Simulation summary

We ran ωB97X-D3(BJ) on the gas-phase ligand exchange via proton transfer NbCl5 + CH3CH(CH3)OH → Nb(CH3CH(CH3)O)Cl4 + HCl and found that its r(Nb–O) for the bond formed in the first product is 1.80 Å, its Mayer bond order of the new Nb-O bond in the first product is 1.22, its q_Nb (Hirshfeld, product 1) is 0.80 e, its length of the newly formed H–Cl bond in the second product is 1.28 Å and its Mayer bond index for the H-Cl bond formed in the second product is 0.99.
When gaseous NbOBr3⁺ (doublet, cation of: tribromooxoniobium) is calculated with ωB97X-D3(BJ), the r(Nb-O) is 1.650 Å, the center-to-ligand d_min(Nb–Br) is 2.365 Å, the largest Nb–Br separation between centre and ligand is 2.483 Å, the smallest Br–Nb–Br bond angle is 73 deg, the maximum bond angle θ(Br-Nb-Br) is 122 deg and the smallest Br–Nb–O valence angle is 111 deg.